First-principles data

| crystal | system | method | Ga-As internuclear distance across the new bond in the optimized product structure [Å] | C-Ga internuclear distance across the new bond in the optimized product structure [Å] |
|---|---|---|---|---|
| clean GaAs (110) | reaction Ga(CH3)3(g) → Ga(CH3)2* + CH3* (dissociative adsorption; Ga(CH3)2 goes to the As atom and CH3 to the Ga atom) at two top atoms that surface each other across a trough (bare Ga and bare As), 1.35 nm² simulation cell | r2SCAN+rVV10 | 2.49 | 2.02 |